| Formula | Symmetry | Case | Functional | Remark | Result |
|---|---|---|---|---|---|
| ScZrSnN | P-6m2, #187 | - | DFT-LDA | doubtful: it includes the strain energy of another functional's geometry | formation enthalpy -1.50 eV per atom |
| NiZrF6 | Fm-3m, #225 | -1.5% (001) biaxial strain | HSE | - | wavenumber of the lowest-lying optical phonon at the Brillouin zone centre (negative if imaginary) -70.75 cm^-1 |
| Sn4S5 | I4/m | - | optB88-vdW | - | density of electronic states g(E) within roughly 0.2 eV on either side of the Fermi level 0.460 states/eV per atom |
| Ag5Sn | R32, #155 | +1.2% (10-10) biaxial strain | rVV10 | - | density of electronic states g(E) within roughly 0.2 eV on either side of the Fermi level 0.273 states/eV per atom |